First-principles data

crystal  space group  method  r2SCAN electron mean free path at 300 K [nm]
Mg2Rh2B  No. 64  phonons alone in r²SCAN, at 300 K  28.3
ScIrAl  No. 63  phonons alone in r²SCAN, at 300 K  5.2